Computed values

formula  symmetry  theory  result
monoclinic Dy2 O5 V1  P2₁/c, #14  r2SCAN+U  mean Bader charge (Dy) 2.21 e; mean Bader charge (V) 2.11 e; mean Bader charge (O) -1.31 e
monoclinic La2 Mn1 Si2  C2/m, #12  DFT (r2SCAN)  mean Bader charge (La) 1.27 e; mean Bader charge (Mn) 0.26 e; mean Bader charge (Si) -1.40 e
orthorhombic Ir2 Ru3 V3  Pmmm, #47  DFT (r2SCAN)  mean Bader charge (V) 1.19 e; mean Bader charge (Ru) -0.40 e; mean Bader charge (Ir) -1.18 e
orthorhombic Co2 Ru1 Zr6  Immm, #71  DFT (r2SCAN)  mean Bader charge (Zr) 1.01 e; mean Bader charge (Co) -1.80 e; mean Bader charge (Ru) -2.46 e
cubic Ge1 Na8 P4  Fd3̄m, #227  DFT (r2SCAN)  mean Bader charge (Na) 0.80 e; mean Bader charge (Ge) 0.52 e; mean Bader charge (P) -1.74 e
tetragonal B1 Sc5 Te4  I4/m, #87  DFT (r2SCAN)  mean Bader charge (Sc) 1.56 e; mean Bader charge (B) -2.36 e; mean Bader charge (Te) -1.36 e
monoclinic Ac1 Ge1 S4 Tl1  P2₁/m, #11  r2SCAN+rVV10  mean Bader charge (Tl) 0.69 e; mean Bader charge (Ac) 2.11 e; mean Bader charge (Ge) 1.38 e; mean Bader charge (S) -1.04 e
NiSi3  P21/m  DFT (r2SCAN)  mean Bader charge (Ni) -0.86 e; mean Bader charge (Si) 0.29 e
hexagonal Ca1 Se3 Ti1  P6₃/mmc, #194  r2SCAN+rVV10  mean Bader charge (Ca) 1.61 e; mean Bader charge (Ti) 1.67 e; mean Bader charge (Se) -1.09 e
monoclinic Ca2 Ge1 Rh1 Sn1  C2/m, #12  DFT (r2SCAN)  mean Bader charge (Ca) 1.36 e; mean Bader charge (Rh) -0.99 e; mean Bader charge (Sn) -1.31 e; mean Bader charge (Ge) -0.43 e
monoclinic Ag2 F2 I1 Tl1  P2₁/m, #11  DFT (r2SCAN)  mean Bader charge (Tl) 0.87 e; mean Bader charge (Ag) 0.51 e; mean Bader charge (I) -0.37 e; mean Bader charge (F) -0.77 e
orthorhombic Co1 Hf1 Ta1  Fmmm, #69  DFT (r2SCAN)  mean Bader charge (Hf) 1.09 e; mean Bader charge (Ta) 0.40 e; mean Bader charge (Co) -1.48 e
monoclinic Al2 N4 Sr3  C2/c, #15  DFT (r2SCAN)  mean Bader charge (Sr) 1.44 e; mean Bader charge (Al) 2.42 e; mean Bader charge (N) -2.29 e
orthorhombic Al4 Ba1 O8 Pb1  Imm2, #44  DFT (r2SCAN)  mean Bader charge (Ba) 1.66 e; mean Bader charge (Pb) 1.43 e; mean Bader charge (Al) 2.56 e; mean Bader charge (O) -1.67 e
Rb2Ni3S4  P63/mmc  DFT (r2SCAN)  mean Bader charge (Rb) 0.82 e; mean Bader charge (Ni) 0.48 e; mean Bader charge (S) -0.77 e
hexagonal Hf2 Zn6 Zr1  P6/mmm, #191  DFT (r2SCAN)  mean Bader charge (Hf) 1.37 e; mean Bader charge (Zr) 1.36 e; mean Bader charge (Zn) -0.68 e